Calculated properties

At the HSE06 with spin-orbit coupling level, Lu1 Mg3 S5 Tl1 (P2_1/m, #11) shows an excess of the least direct gap over the band gap by HSE06 with spin-orbit coupling of 0.00 eV and a narrowing of HSE06's band gap by spin-orbit coupling of 0.14 eV.